First-principles data

Task: estimate the harmonic transition-state theory on optB88-vdW//rev-vdW-DF2 result for the surface reaction Al(CH₃)₂Cl₂* + RuCl₃* ⟶ Ru(CH₃)Cl₃* + Al(CH₃)Cl₂* on the Al/Ru-terminated RuAl(110) slab (remark: the same calculation in rev-vdW-DF2 missed its lab check on barriers; close to its periodic image, so may depend on the cell's size; only an estimate, as no saddle converged).
Answer: log10 of the backward rate constant in s⁻¹ (300 °C, per site at unit coverages) 3.6

Task: estimate the harmonic transition-state theory on r2SCAN+rVV10//rev-vdW-DF2 result for the loss of one O atom from adsorbed HCOOH to the Ru(0001) surface, leaving CHOH* and O*, at a C₂H₅ precoverage of 4.9 per nm² (1.02 nm² surface supercell) (remark: the same calculation in rev-vdW-DF2 missed its lab check on clean surfaces' barriers; the layer rearranges into a higher form than its reference, and a lower one may exist; an adsorbed state may be short-lived; the layer has a lower arrangement that the search missed; the barrier may be too high, as the path starts above the reactants' lowest state; the search may have missed a lower arrangement of the layer).
Answer: log10 of the backward rate constant in s⁻¹ (300 °C, per site at unit coverages) -2.2